Calculated properties

According to HSE06 with spin-orbit coupling, Ga₂Mg₂Te₅ [P3̄m1] has a calculated band gap of 0.49 eV.

At the HSE06 hybrid DFT level, Al₂Ca₄MgO₁₄Si₃ [P1] shows a calculated least direct gap of 6.36 eV.

According to HSE06 hybrid DFT, magnesium orthosilicate [Fd3̄m] (temperature: 300) has a lattice thermal conductivity along c at 300 K by the Boltzmann equation in HSE06 of 30.49 W/(m K). Measurements on Mg2SiO4 (forsterite, Pnma) find a thermal conductivity of 3.336 W/(m K) (ceramic).

At the Boltzmann equation in r2SCAN+U level, FeO₄Pt [Cmmm] (remark: without scattering by electrons or spins; metallic, and in good metals electrons carry most of the heat; the lattice part leaves out scattering by electrons, so may be too high) shows a ratio of the best direction's lattice thermal conductivity to the worst's at 300 K by the Boltzmann equation in r2SCAN+U of 3.79, a lattice thermal conductivity in its worst direction at 300 K by the Boltzmann equation in r2SCAN+U of 18.01 W/(m K) and a mean lattice thermal conductivity in r2SCAN+U at 300 K of 39.42 W/(m K).

According to r2SCAN meta-GGA, AlLuPd [P6̄2m] has a volume of 18.9 Å³/atom.

At the r2SCAN, contact part level, MgFeGe2O6 [C2/c] shows a contact hyperfine field at Fe of 22.0 T.

According to phonons alone in r2SCAN, at 300 K, NbSi [Cmcm] has a mean free path of electrons at 300 K in r2SCAN, with any correction for spin-orbit coupling of 4.1 nm and a phonon-limited resistivity at 300 K of 30.90 μΩ cm.

At the r2SCAN meta-GGA level, Cu₂GeS₃TeZn [P1] (temperature: 300) shows a lattice thermal conductivity in its best direction at 300 K by the Boltzmann equation in r2SCAN of 6.53 W/(m K), a mean lattice thermal conductivity with one isotope of each element at 300 K by the Boltzmann equation in r2SCAN of 6.22 W/(m K), a share of the heat-carrying phonons' scattering that is by four-phonon collisions at 300 K by the Boltzmann equation in r2SCAN of 11.9 %, a free path beyond which half of the heat is carried at 300 K by the Boltzmann equation in r2SCAN of 131.7 nm, a lattice thermal conductivity along a at 300 K by the Boltzmann equation in r2SCAN of 5.99 W/(m K) and a lattice thermal conductivity along b at 300 K by the Boltzmann equation in r2SCAN of 6.22 W/(m K).